According to MS-PBEl, cubic Ir2MnSn (#225) has a formation energy of -0.2 eV atom⁻¹.
At the DD-r²SCANH level, trigonal O2PbS2SrZn2 (#156) shows an absorption edge at α = 10 μm⁻¹ of 4.423 eV, a reflectance at 589 nm of 15.94 %, an index of refraction at 589 nm of 2.329, an extinction coefficient κ (λ = 589 nm) of 0.000, an index of refraction at 193 nm of 2.662 and an extinction coefficient κ (λ = 193 nm) of 1.022.